Calculated properties

| crystal | space group | system | method | remark | W-Si bond length (most elongated bond of this type) under a tensile strain of 12% [angstrom] | W-Si bond length (most elongated bond of this type) under a tensile strain of 15% [angstrom] | W-Si bond length (most elongated bond of this type) under a tensile strain of 18% [angstrom] | W-Si bond length (most elongated bond of this type) under a tensile strain of 21% [angstrom] |
|---|---|---|---|---|---|---|---|---|
| tungsten silicide | No. 139 | C11b structure, uniaxial strain perpendicular to (001), in-plane lattice parameters fixed | r2SCAN | past the first instability in r2SCAN | 2.984 | 3.096 | 3.214 | 3.338 |